DFT results

bare Pt(111), In atom (in CH3In; bonded to C, and to 3 Pt of the surface) of reacted InMe3 (split into CH3In (on Pt) and 2 × CH3 (on Pt)), coverage 0.94 per nm² / RPBE ΔSCF on r2SCAN+rVV10 geometries (remark: its lab check passed, but had no case like this; its calibration, in a metal, may not carry over; other products may be lower) / binding energy of the In 3d5/2 photoemission line (zero at the Fermi level, calibrated using one measured line) 443.90 eV